{"formula": "Nb2SbAu9", "sg": "P-3m1", "xc": "r2SCAN+D3(BJ)-ATM", "remark": "doubtful: a missing or small moment may come from starting with too little spin, or none", "D(E) averaged from about 0.4 eV below to about 0.4 eV above EF [states/eV per atom]": 0.839}
{"formula": "Pt2Rh3Au4", "sg": "Fmm2", "xc": "BEEF-vdW", "remark": "doubtful", "D(E) averaged from about 0.4 eV below to about 0.4 eV above EF [states/eV per atom]": 1.232}
{"formula": "Ni4ZnCuAl2", "sg": "Cmmm", "xc": "PBEsol", "bulk modulus [GPa]": 180}
{"formula": "LaNiCu2", "sg": "R-3m", "xc": "WC", "atomic volume [A^3/atom]": 17.5}
{"formula": "ZrPd3Au2", "sg": "Cmmm", "case": "+1% biaxial strain in the (001) plane", "xc": "MACE-MPA-0 (machine-learned potential)", "remark": "without LO-TO splitting", "highest Γ-point phonon frequency [cm⁻¹]": 176}
{"formula": "Li2LaYSe4", "sg": "P2/m", "xc": "r²SCAN", "density [g/cm3]": 4.690, "mean nearest-neighbour distance [Å]": 2.875, "unit-cell parameter a [Å]": 6.945, "unit-cell edge length b [Å]": 4.180, "c [Å]": 7.253, "lattice parameter β (conventional cell) [deg]": 110.4}
{"formula": "TaCr2", "sg": "Fd-3m", "case": "+1% uniaxial strain along [111]", "xc": "PET-OMAD-S (machine-learned potential)", "lowest optical-branch frequency at the BZ center (negative for an imaginary mode) [cm⁻¹]": 141.8}
{"formula": "FrLuSe2", "sg": "R-3m", "xc": "MS0", "theoretical electronic band gap [eV]": 2.24}
{"formula": "LaCoAl5", "sg": "P4/mmm", "xc": "r2SCAN-L", "theoretical electronic band gap [eV]": 0.00}
{"formula": "In3Al4As7", "sg": "R3m", "xc": "r2SCAN+D3(BJ)-ATM", "hole conductivity effective mass (directional harmonic mean) [m₀]": 0.200}
{"formula": "MgZnGeS4", "sg": "I-4", "case": "+1.2% uniaxial strain along [110]", "xc": "r2SCAN+SOC", "strain energy [meV per atom]": 0.646, "axial stress under uniaxial loading (tensile positive) [GPa]": 0.786}
{"formula": "KCd2BO3BrCl", "sg": "R3", "xc": "PBEsol", "C13 [GPa]": 14.73, "C33 [GPa]": 21.36, "C44 [GPa]": 4.06, "Poisson's ratio (Hill)": 0.339, "longitudinal sound velocity vl (polycrystalline) [km s⁻¹]": 3.255, "aggregate shear-wave velocity VS [km s⁻¹]": 1.605}